Computed values

[DD-r2SCAN] quartz (SiO2) in P3221, oxygen self-interstitial neighboring zirconium on the silicon site, most stable geometry for each charge state (remark: not checked against measurements): transition level above valence band (0/-1) = 5.29 eV, pressure coefficient of the transition level's height above the valence band (0/-1) = 7 meV/GPa, pressure coefficient of the transition level's depth below the conduction band (0/-1) = 122 meV/GPa
[HSE06 hybrid DFT] hafnon (HfSiO4), yttrium on the hafnium site neighboring fluorine on the oxygen site, charge -1, spin 1/2, about Cs symmetry, nucleus: F with 1 Si at 1.95 Å, 1 Hf at 2.34 Å and 1 Y at 2.34 Å, part of the defect, 1.95 Å from the atom with the most spin (remark: this charge is never the stable one; in a test radical the isotropic part was over 25% off the all-electron value): isotropic ¹⁹F hyperfine coupling a = -4.14 MHz, axial ¹⁹F hyperfine coupling b (A∥ = a + 2b) = 1.55 MHz
[PBEsol on HSE06 geometries] sapphire (Al2O3), zinc on the aluminum site neighboring gallium on the aluminum site, charge 0, spin 1/2, about C1 symmetry, nucleus: O with 4 Al at 1.87 to 2.01 Å, 2.52 Å from the atom with the most spin (remark: HSE06, which gave the structure, may spread the hole too far): isotropic ¹⁷O hyperfine coupling a = -8.26 MHz, axial ¹⁷O hyperfine coupling b (A∥ = a + 2b) = -17.0 MHz, quadrupole coupling eQVzz/h of ¹⁷O = -1.08 MHz, net spin on the atom (in its Voronoi cell) = 0.105 electrons
[HSE06 hybrid DFT] baddeleyite-type HfO2, tin on the hafnium site neighboring silicon on the hafnium site, charge -1, spin 1/2, about C1 symmetry, nucleus: O with 2 Hf at 2.04 to 2.06 Å and 1 Sn at 2.16 Å, 2.16 Å from the atom with the most spin (remark: this charge is never the stable one): isotropic ¹⁷O hyperfine coupling a = -29.9 MHz, axial ¹⁷O hyperfine coupling b (A∥ = a + 2b) = -8.17 MHz, quadrupole coupling eQVzz/h of ¹⁷O = 1.28 MHz, field-gradient asymmetry η = 0.73, net spin on the atom (in its Voronoi cell) = 0.053 electrons, net s spin on the atom (in its PAW sphere) = 0.004 electrons
[RPBE//rev-vdW-DF2] H2 adsorbed on (110)-oriented, Al/Rh-terminated RhAl after prior adsorption of 4.9 I atoms per nm², A = 1.01 nm² (remark: the same calculation in rev-vdW-DF2 missed its lab check on clean surfaces): adsorption energy (negative if bound) = 0.07 eV
[DLPNO-CCSD(T)/CBS//B3LYP-D4 plus ωB97M-V/SMD solvation] cleavage of the Si–Si bond in the Si cluster model SiH(SiH3)2-SiH3 by HF in water, associative pathway, 4 additional explicit waters, etchant concentration 1 mol/L (remark: this method missed its lab check; the change with temperature is unreliable): log10 of the Eyring rate per bond in s⁻¹ (80 °C, 1 mol/L of etchant) = -8.6
[rev-vdW-DF2//r2SCAN+rVV10] OH-terminated anatase TiO2(001) with 4.7 terminal OH groups per nm², reaction OH* + NH3 → NH2* + H2O (surface group's replacement), surface supercell of 1.28 nm² (remark: not checked against measurements): adsorption energy before reaction (negative if bound) = -0.74 eV, reaction energy (from the separated reactants to the separated products) = 0.77 eV, reaction energy (from the separated reactants to the adsorbed products, before desorption) = 0.34 eV, desorption energy of the gaseous product = 0.43 eV
[ωB97M-V//r2SCAN+rVV10] MoO2Cl2 adsorbed on GaN(0001), with H on three in four of the top Ga atoms, coverage 0.95 per nm², reacted: MoO2HCl2 (with H from the surface, on Ga and H) (remark: not checked against measurements; the slab has an unscreened polarization field; other products may be lower): reactive adsorption energy from the gas (negative if exothermic) = -2.68 eV